PBE+D3 predicts that the (11-20) face of HgCd2S2Se [P3m1] (8.4 Å thick film) (remark: doubtful: it includes the strain energy of another functional's geometry) has a surface energy γ of 0.44 J/m2.
DFT-r2SCAN predicts that the (11-20) surface of B4N3P [P3m1] (4.0 Å film) (remark: doubtful: it includes the strain energy of another functional's geometry) has a surface energy γ of 0.88 J/m2.
DFT-PBEsol gives the (010) surface of CaZn3O4 [Amm2] (11.8 Å film) (remark: doubtful: the cells may differ in a second way, such as a distortion that only some of them made, so their differences needn't come from the stated change) a surface energy γ of 0.79 J/m2.
DFT (LDA) predicts that the (010) face of nickel monosilicide [Pmmn] (6.5 Å thick film) (remark: doubtful: it includes the strain energy of another functional's geometry) has a surface energy γ of 2.09 J/m2.